Simulation summary

At the r2SCAN level, CuGaGeS4 (I-4) shows a Cu c-axis RMS displacement at 298 K of 0.120 Å, an rms vibrational amplitude of copper in a direction perpendicular to c at 298 K of 0.115 Å, a Ga c-axis RMS displacement at 298 K of 0.088 Å, an rms vibrational amplitude of gallium in a direction perpendicular to c at 298 K of 0.097 Å, a Ge c-axis RMS displacement at 298 K of 0.086 Å and an rms vibrational amplitude of germanium in a direction perpendicular to c at 298 K of 0.085 Å. At the r2SCAN+rVV10 level, Rb2CuBr3 (Pnma) shows a mean vibrational wavenumber of the Rb sublattice of 77 1/cm, a mean vibrational wavenumber of the Cu sublattice of 92 1/cm and a mean vibrational wavenumber of the Br sublattice of 94 1/cm. At the r2SCAN + SOC level, conduction electrons in SrO2 (C2/c) shows a highest power factor normalised by the relaxation time at 300 K of 39 ×10¹⁰ W/(m K² s), a highest power factor normalised by the relaxation time at 600 K of 81 ×10¹⁰ W/(m K² s) and a highest power factor normalised by the relaxation time at 900 K of 110 ×10¹⁰ W/(m K² s). At the r2SCAN level, Y2Ag2Se3S (Cm) shows an Ag root mean square displacement (1D RMSD) at 298 K of 0.154 Å, an Y root mean square displacement (1D RMSD) at 298 K of 0.098 Å, a Se root mean square displacement (1D RMSD) at 298 K of 0.101 Å and a S root mean square displacement (1D RMSD) at 298 K of 0.102 Å. According to r2SCAN+rVV10, Ba3GeS5 (I4/mcm) has a max. phonon frequency of 447 1/cm, a frequency of the highest longitudinal optical (LO) mode at the Γ point of 447 1/cm, an average phonon frequency of 165 1/cm, a first-moment Debye temperature of 317 K, a widest phononic band gap of 161 1/cm and a zero-point energy of 30.7 meV per atom. At the r2SCAN level, PbBAsO5 (P31) shows a formation enthalpy of -1.79 eV/atom. According to HSE06 + SOC, SrGaSn (P63/mmc) has an intrinsic carrier concentration at 300 K of 4.7e+20 cm⁻³, an intrinsic carrier concentration at 600 K of 5e+20 cm⁻³ and an intrinsic carrier concentration at 900 K of 5.4e+20 cm⁻³. According to HSE06 + SOC, conduction electrons in Sb2TeS2 (R-3m) has a thermoelectric power (TEP) at 300 K with doping of 1e+18 per cubic centimetre of -480 uV/K, a thermoelectric power (TEP) at 300 K with doping of 1e+19 per cubic centimetre of -286 uV/K, a thermoelectric power (TEP) at 300 K with doping of 1e+20 per cubic centimetre of -116 uV/K and a thermoelectric power (TEP) at 300 K with doping of 1e+21 per cubic centimetre of -46 uV/K.